First-principles data

BaMgN12 [F222, No. 22] by DFT (PBEsol) (remark: doubtful: the cell and its end members may not have kept one structure) -> energy of mixing from BaN6 and MgN6 in the Fddd structure 36.88 meV/atom